CoZnCr4O8 (F-43m, #216)
functional: LDA+U
net magnetization: 1.07 Bohr magnetons per atom